Calculated properties

[EAM (force field)] monoclinic TiWAl6 in C2/m (remark: doubtful: it relaxed to a cell whose proportions differ from the given one's by over 8%): softest optical mode frequency at q = 0 (negative if unstable) = 76.14 1/cm
[HSE06] tetragonal ordered AuCd0.5Zn0.5 in P4/mmm, P4/mmm symmetry prior to optimization (remark: doubtful: it includes the strain energy of another functional's geometry): enthalpy of formation = -0.23 eV atom⁻¹
[rSCAN] cubic Zn2Ge in Fm-3m: DOS within ~0.2 eV of EF = 0.178 states/eV per atom, Fermi velocity averaged over the Fermi surface = 10.47 10⁵ m/s
[MACE-MPA-0 (machine-learned potential)] rhombohedral Rb2KAg3Bi2 in R-3m: C44 = 4.29 GPa, ν_VRH = 0.360, vL (polycrystal) = 2.192 km s⁻¹, polycrystalline shear wave velocity = 1.026 km s⁻¹, θD from elastic constants = 104.6 K